Simulation summary

## carbon dioxide (CO2) (space group #96)
PBEsol results
D_calc: 3.219 g/cm³
mean nearest-neighbour distance: 1.374 Å
unit-cell parameter a: 4.029 Å
cell length c: 5.596 Å
average distance from the C site to its 4 nearest neighbors: 1.396 Å
experiment: CO2 (solid, Pa-3): density 1.53 g/cm³ (solid)

## RhCu2Al (space group #216)
r2SCAN results
D_calc: 8.470 g/cm³
mean nearest-neighbour distance: 2.539 Å
unit-cell parameter a: 5.863 Å
average distance from the Rh site to its 8 nearest neighbors: 2.539 Å

## palladium monogermanide (PdGe) (space group #129)
PBEsol results
D_calc: 9.690 g/cm³
mean nearest-neighbour distance: 2.560 Å
unit-cell parameter a: 3.443 Å
cell length c: 5.177 Å
average distance from the Pd site to its 13 nearest neighbors: 2.897 Å

## InGaAsBi (space group #115)
r2SCAN results
D_calc: 6.450 g/cm³
mean nearest-neighbour distance: 2.638 Å
unit-cell parameter a: 4.382 Å
cell length c: 12.56 Å
average distance from the Bi site to its 4 nearest neighbors: 2.786 Å